First-principles data

- Zr4InN3 (P63/mmc), neutral In interstitial, 48-atom cell, from the pure elements: PBEsol defect formation energy 4.10 eV
- NiMnN2(110) slab (I-42d), 9.0 Å thick film: HSE06 (remark: doubtful: it includes the strain energy of another functional's geometry) surface formation energy 1.12 J/m²
- Mg2SiO4 (P-3m1), In substituting for Si, 1 in 6: AM05 computed width of the largest electronic gap close to EF 4.201 eV, computed ε(lowest unoccupied) − ε(highest occupied) 0.000 eV [expt.: undoped Mg2SiO4 (forsterite, Pnma): band gap = 7.8 eV]
- Mo2SSeTe2 (Cm): SCAN+rVV10 (remark: doubtful: it includes the strain energy of another functional's geometry) formation energy -0.54 eV/atom
- Ag4In (I4/m), Li substituting for Ag, 25% Li: r²SCAN a 6.572 Å, unit-cell parameter c 4.074 Å, average of the 12 shortest interatomic distances from the doping site 2.913 Å, relative change in volume per atom -3.062 %
- SnAg4Pd, (100)-cut slab, approximately 9 Å thick, indexed in the unit cell of the ordered structure: TM (remark: doubtful) density of states within about 0.2 eV of the Fermi energy 0.244 states/eV per atom
- ZrAgScSe4 (Imma): HSE06 computed width of the largest electronic gap close to EF 1.037 eV, computed ε(lowest unoccupied) − ε(highest occupied) 1.037 eV
- ZnNiIrBa (R3m): PBEsol density of states within about 0.2 eV of the Fermi energy 0.559 states/eV per atom, average Fermi velocity 3.632 10⁵ m/s, G_VRH 25.86 GPa, isotropic Young's modulus in the Voigt–Reuss–Hill (VRH) scheme 70.00 GPa, elastic stiffness constant C11 186.9 GPa, elastic stiffness constant C12 85.89 GPa
- CuAl2Se3I (Cm): r²SCAN hole conductivity effective mass (directional harmonic mean) 1.097 mₑ
- ZnRbP(11-20) slab (P-6m2), 8.1 Å thick film: PBEsol surface formation energy 0.48 J/m²
- Pt2Sn2SSe7 (P1), neutral antisite Se on the Pt sublattice (Se_{Pt}) (next to 6 Se), pure-element reservoirs, 36-atom supercell: rVV10 defect formation energy 1.69 eV
- Sc4SbTe4 (C2/m): r2SCAN+rVV10 density of states within about 0.4 eV of the Fermi energy 0.373 states/eV per atom
- Cu2C3S3 (P-1), Pb substituting for S (Pb_{S}) (site 1 of 3), sublattice concentration 1/12: r2SCAN+SOC density of states within about 0.4 eV of the Fermi energy 0.166 states/eV per atom
- Al6As5Sb (C222), neutral As vacancy (V_{As}) (site 2 of 3), supercell size: 24 atoms: vdW-DF-cx (remark: doubtful) net magnetic moment of the simulation cell (spin only) 0.426 Bohr magnetons, largest single-site spin moment (m_max) 0.030 Bohr magnetons
- Fe2Te (P-3m1), sheet, 1 layer: rVV10 formation energy 0.14 eV/atom
- Co2FeGe (Pm-3m): PET-OMat-S (machine-learned potential) volume 11.9 Å3/atom